Computed values

With r2SCAN+DMFT at 600 K with U = 4 eV and a fixed double counting, paramagnetic, from the conductivity under 0.5 eV, we obtain for CoGa2 intermetallic (P4/mmm) (u: 4.0, double counting: fixed, kelvin: 600, wavelength: 555) a plasma energy of the conductivity under 0.5 eV by DMFT of 5.46 eV.
With r2SCAN+DMFT at 600 K with no U on the anions and a fixed double counting, paramagnetic, from the conductivity under 0.5 eV, we obtain for Fe3S (P4/nmm) (double counting: fixed, bands: r2scan, kelvin: 600, wavelength: 5000) a plasma energy of the conductivity under 0.5 eV by DMFT of 3.88 eV.
With r2SCAN+DMFT at 600 K with a fixed double counting, paramagnetic, from the conductivity under 0.5 eV, we obtain for iron cobalt silicide (FeCoSi2) (R3) a plasma energy of the conductivity under 0.5 eV by DMFT of 2.36 eV.
With r2SCAN+DMFT at 600 K with U = 10 eV and no U on the anions, paramagnetic, from the conductivity under 0.5 eV, we obtain for titanium(III) oxide (C2/c) (u: 10.0, double counting: following, bands: r2scan, kelvin: 600, wavelength: 633) (remark: as a metal, which may be false) a plasma energy of the conductivity under 0.5 eV by DMFT of 2.69 eV.
Calculations on sodium cobalt arsenide (NaCoAs) (P4/nmm) (double counting: fixed, bands: r2scan, kelvin: 600, wavelength: 5000) with r2SCAN+DMFT at 600 K with no U on the anions and a fixed double counting, paramagnetic, from the conductivity under 0.5 eV yield a plasma energy of the conductivity under 0.5 eV by DMFT of 3.40 eV.
Calculations on nickel vanadium oxide (NiVO3) (P-1) (double counting: following, bands: r2scan, kelvin: 600, wavelength: 633) with r2SCAN+DMFT at 600 K with no U on the anions, paramagnetic, from the conductivity under 0.5 eV (remark: as a metal, which may be false) yield a plasma energy of the conductivity under 0.5 eV by DMFT of 1.56 eV.
Calculations on titanium niobium oxide (TiNb2O6) (P321) with r2SCAN+DMFT at 600 K with no U on the anions, paramagnetic, from the conductivity under 0.5 eV yield a plasma energy of the conductivity under 0.5 eV by DMFT of 2.94 eV.
With PBEsol+DMFT at 600 K with no U on the anions, paramagnetic, from the conductivity under 0.5 eV, we obtain for FeInO3 (Pnma) (double counting: following, bands: pbesol, kelvin: 600, wavelength: 633) (remark: as a metal, which may be false) a plasma energy of the conductivity under 0.5 eV by DMFT of 0.40 eV.
Calculations on tungsten iridium boride (W2IrB6) (Cmcm) (double counting: fixed, kelvin: 600, wavelength: 633) with r2SCAN+DMFT at 600 K with a fixed double counting, paramagnetic, from the conductivity under 0.5 eV yield a plasma energy of the conductivity under 0.5 eV by DMFT of 3.99 eV.
Calculations on Mn2HTe (P21) (double counting: fixed, bands: r2scan, kelvin: 600, wavelength: 5000) with r2SCAN+DMFT at 600 K with no U on the anions and a fixed double counting, paramagnetic, from the conductivity under 0.5 eV yield a plasma energy of the conductivity under 0.5 eV by DMFT of 2.00 eV.
Calculations on Mn3Fe intermetallic (Pmmm) with r2SCAN+DMFT at 600 K with a fixed double counting, paramagnetic, from the conductivity under 0.5 eV yield a plasma energy of the conductivity under 0.5 eV by DMFT of 4.67 eV.
Calculations on erbium cobalt boride (ErCoB4) (Cmmm) (double counting: fixed, bands: r2scan, kelvin: 600, wavelength: 5000) with r2SCAN+DMFT at 600 K with a fixed double counting, paramagnetic, from the conductivity under 0.5 eV yield a plasma energy of the conductivity under 0.5 eV by DMFT of 3.45 eV.
With r2SCAN+DMFT at 600 K with no U on the anions and a fixed double counting, paramagnetic, from the conductivity under 0.5 eV, we obtain for Mn2HS (Cmcm) (double counting: fixed, bands: r2scan, kelvin: 600, wavelength: 5000) a plasma energy of the conductivity under 0.5 eV by DMFT of 2.38 eV.
With r2SCAN+DMFT at 600 K with no U on the anions and a fixed double counting, paramagnetic, from the conductivity under 0.5 eV, we obtain for copper manganese telluride (CuMn2Te3) (Imm2) (double counting: fixed, bands: r2scan, kelvin: 600, wavelength: 5000) a plasma energy of the conductivity under 0.5 eV by DMFT of 2.36 eV.
With r2SCAN+DMFT at 600 K with no U on the anions, paramagnetic, from the conductivity under 0.5 eV, we obtain for lithium titanium oxide (LiTiO2) (P-4m2) a plasma energy of the conductivity under 0.5 eV by DMFT of 2.18 eV.
With r2SCAN+DMFT at 600 K with no U on the anions and a fixed double counting, paramagnetic, from the conductivity under 0.5 eV, we obtain for potassium iron aluminum telluride (KFe2Al3Te2) (P2/c) (double counting: fixed, bands: r2scan, kelvin: 600, wavelength: 5000) a plasma energy of the conductivity under 0.5 eV by DMFT of 2.06 eV.
With r2SCAN+DMFT at 600 K with a fixed double counting, paramagnetic, from the conductivity under 0.5 eV, we obtain for MnFe2Ge2 (Pmma) a plasma energy of the conductivity under 0.5 eV by DMFT of 3.86 eV.